Calculated properties

## h-BN (P63/mmc), Mn on B's site
DD-RSH-CAM results
remark: this method missed its lab check
maximum stable charge state, q_max: 1 e

## aqueous cleavage of the Si-O bond of Si(CH3)3-OSi(OH)3 (a cluster model of a silylated oxide or low-k film) by H3PO4 with H3O⁺, 1 M pre-complexed etchant, +3 explicit H2O, direct reaction, no adduct formed
r²SCAN-D4/SMD//B3LYP-D4 results
remark: this method missed its lab check; the change with temperature is unreliable
decadic logarithm of the Eyring–Polanyi rate per bond in s⁻¹ at 80 °C with the pre-formed etchant complex at 1 mol dm⁻³: -3.4
decadic logarithm of the Eyring–Polanyi rate per bond in s⁻¹ at 160 °C with the pre-formed etchant complex at 1 mol dm⁻³: -2.2

## amorphous HfO2 with 6.7 OH/nm², tetrakis(ethylmethylamido)hafnium adsorbed on a full inhibitor layer of trimethoxy(propyl)silane (bound by Si(nPr)(OMe)3 + H* → SiC5H13O2* + CH4O; 2.5 per nm²), less one molecule per cell,, 1.19 nm² supercell, gas pressure 10 Pa
transition-state theory on r²SCAN+rVV10 results
remark: not checked against measurements; crowded by its periodic images; one patch of a glass that a learned potential made; with estimated vibrations
log10 of the equilibrium fractional coverage by the intact molecule at 250 °C, ignoring reactions: -8.0

## amorphous InGaZnO4 (cooled at 3 K/ps), Zn atom (bonded to 4 O at 1.86 to 2.09 Å), defect-free, quenched sample 2
LAK on r²SCAN geometries results
remark: such values missed their lab check; a learned potential made the glass
zinc-67 quadrupolar coupling C_Q: -26.8 MHz